{"formula": "Ca2YAu2AgIn3", "sg": "Amm2", "case": "(010) surface, 13.5 Å film", "xc": "r2SCAN+SOC", "remark": "doubtful: it includes the strain energy of another functional's geometry", "surface energy [J/m2]": 1.02}
{"formula": "intermetallic Ti₂CoIn", "sg": "C2/m", "case": "(100) face, 6.2 Å thick film", "xc": "HSE", "remark": "doubtful: it includes the strain energy of another functional's geometry", "surface energy [J/m2]": 1.74}